Computed values

## Ti2TaVGe2 (space group P-4m2), on the lattice of Ti2ZrVGe2
PBEsol results
remark: without LO-TO splitting
top zone-centre optical mode: 300 cm^-1

## TiVCr$_4$ (space group F-43m)
PBEsol results
remark: without LO-TO splitting
top zone-centre optical mode: 455 cm^-1

## PdPt3S4 (space group C2/m)
PBEsol results
remark: without LO-TO splitting
top zone-centre optical mode: 376 cm^-1

## Sb$_4$S$_5$ (space group P2$_1$), 2 GPa
MACE-MPA-0+D3(BJ) (machine-learned potential) results
remark: doubtful: it relaxed to a cell whose proportions differ from the given one's by over 8%; without LO-TO splitting
top zone-centre optical mode: 342 cm^-1

## ScPd5As (space group P4/mmm)
HSE06 results
remark: without LO-TO splitting
top zone-centre optical mode: 242 cm^-1

## Au$_2$InSi$_3$ (space group P-4m2)
MACE-MPA-0 (machine-learned potential) results
remark: without LO-TO splitting
top zone-centre optical mode: 212 cm^-1

## VTe2 (space group P-3m1), +3.6% shear strain between [1-100] and [0001]
rVV10 results
remark: without LO-TO splitting
top zone-centre optical mode: 248 cm^-1

## La2Zr2O5Te2 (space group I4/mmm), at 6 GPa
PBEsol results
remark: without LO-TO splitting
top zone-centre optical mode: 849 cm^-1

## YSc2Ga2N5 (space group R-3m)
r2SCAN results
remark: without LO-TO splitting
top zone-centre optical mode: 661 cm^-1

## Ti$_4$CuAg (space group P4/mmm), lattice fixed to that of Ti$_4$AuAg
r2SCAN results
remark: without LO-TO splitting
top zone-centre optical mode: 276 cm^-1

## MoIrGe (space group F-43m)
PBEsol results
remark: without LO-TO splitting
top zone-centre optical mode: 232 cm^-1

## InGaSb2 (space group P-4m2), +3.6% shear strain between [110] and [001]
PBEsol results
remark: without LO-TO splitting
top zone-centre optical mode: 207 cm^-1